Simulation summary

Task: estimate the PET-OMat-S+D3(BJ) (machine-learned potential) result for AlGa4PN6 [R3, no. 146].
Answer: cell volume per atom 11 Å^3/atom

Task: estimate the MACE-MPA-0 (machine-learned potential) result for Sn4Rh [P3_121, no. 152] (ε_biax = -1% in the (11-20) plane).
Answer: strain energy 1.816 meV per atom and mean in-plane normal stress in the tension-positive convention -1.249 GPa

Task: estimate the r2SCAN result for Ca3OTe2 [P-3m1].
Answer: E_form -2.0 eV atom⁻¹

Q: What does r2SCAN give for Al5Cu2 [I4/mmm, no. 139] (ε_biax = -0.75% in the (100) plane)?
A: The c lattice constant is 25.83 Å, the D_calc is 4.343 g/cm³, the mean distance to the closest neighbouring atom is 2.632 Å, the minimum first-shell coordination distance d_min of Cu is 2.529 Å, the longest Cu bond length in the first coordination shell is 2.804 Å and the strain along the (100) plane normal is 0.638 %.

Q: What does r2SCAN give for PdNiLa4N4 [Cmmm, no. 65]?
A: The a is 5.293 Å, the lattice parameter b is 12.49 Å, the c lattice constant is 5.286 Å, the D_calc is 7.382 g/cm³, the mean distance to the closest neighbouring atom is 2.155 Å and the minimum first-shell coordination distance d_min of Pd is 2.084 Å.

Task: estimate the r2SCAN result for Cu5Ir3Ti8 [P4mm, no. 99].
Answer: D_calc 9.134 g/cm³, mean distance to the closest neighbouring atom 2.585 Å, a 4.422 Å, c lattice constant 11.87 Å and mean Ir-site bond distance (CN = 14) 2.820 Å

Task: estimate the MACE-MPA-0 (machine-learned potential) result for CaSrSi4O10 [P1, no. 1] (remark: doubtful).
Answer: minimum optical phonon frequency ω_min at the Γ point (imaginary modes negative) 89.99 cm-1

Q: What does r2SCAN give for Ba2AgB2Se6 [C2/m]?
A: The mean first-shell distance at the Se site is 1.950 Å.

Task: estimate the PBEsol result for Ni6PdIr2Fe3 [Pmm2, no. 25] (ε_biax = -2.4% in the (001) plane).
Answer: cell volume per atom 11 Å^3/atom

Q: What does HSE06 give for germanium disulphide [I-42d, no. 122] (-1.5% strain applied along the [001] axis)?
A: The calculated bandgap energy is 3.8 eV.
Experimentally, unstrained GeS2 (phase not stated) has a band gap of 3.4 eV.

Q: What does r2SCAN+D4 give for C6H2B2Cl2S4 [P-1, no. 2]?
A: The harmonic mean of the directional hole effective masses is 1.185 m0.

Task: estimate the PBEsol result for anti-ThCr2Si2-type BiDy2O2 (pressure: 2.5 GPa).
Answer: a 3.807 Å, c lattice constant 13.12 Å, D_calc 9.885 g/cm³, mean distance to the closest neighbouring atom 2.452 Å, minimum first-shell coordination distance d_min of Dy 2.200 Å and longest Dy bond length in the first coordination shell 2.200 Å
As measured, BiDy2O2 (ThCr2Si2 type, I4/mmm) at ambient pressure has a = 3.882, c = 13.273 Å (polycrystal, nominal O amount 1.3, powder XRD Rietveld).

Q: What does PBEsol give for Mg2BaAs2O8 [R-3, no. 148]?
A: The calculated bandgap energy is 3.5 eV.

Task: estimate the rev-vdW-DF2 result for GaSr2Se4 [P2_1/c, no. 14].
Answer: cell volume per atom 28 Å^3/atom

Task: estimate the r2SCAN result for Sc4CSeS2 [Imma, no. 74] (Imma ordering, 46% unlike pairs).
Answer: D_calc 4.039 g/cm³, mean distance to the closest neighbouring atom 2.463 Å, a 7.203 Å, lattice parameter b 7.375 Å and c lattice constant 10.37 Å

Task: estimate the vdW-DF-C09 result for Hf3Sn [Pm-3m].
Answer: cell volume per atom 21 Å^3/atom